According to HSE06 + transition-state theory with a kT/h prefactor, the Si DB (back-bond neighbors: 1 Ge, 1 O, 1 Si) near the SiO2/strained Si0.5Ge0.5(001) interface (in-plane lattice constant of Si) (0.7 Å into the Si0.5Ge0.5 from interface 2, total charge 0, reaction: Si-H + HF → Si-F + H2) (remark: one path at one site in one model; the products have a lower arrangement; not checked against measurements) has a zero-point-corrected log10 of the reverse reaction rate in s⁻¹ at 125 °C of -7.9 and a zero-point-corrected log10 of the reverse reaction rate in s⁻¹ at 400 °C of 0.9.

At the RPBE + transition-state theory with a kT/h prefactor level, a regular Ge-Ge bond near the Ge(001)/GeO2 interface (nitrided GeO2) (1.1 Å into the Ge from interface 2, total charge 0, reaction: among the atoms of Ge-Ge + NH3, a step that breaks Ge-N, Ge-Ge and N-H and forms Ge-H, Ge-H, Ge-O and Ge-N) (remark: one path at one site in one model; a more direct path may be much lower; an end point may not be fully relaxed; more than one step, with one saddle converged; not checked against measurements) shows a zero-point-corrected log10 of the reverse reaction rate in s⁻¹ at 125 °C of 2.6 and a zero-point-corrected log10 of the reverse reaction rate in s⁻¹ at 400 °C of 7.1.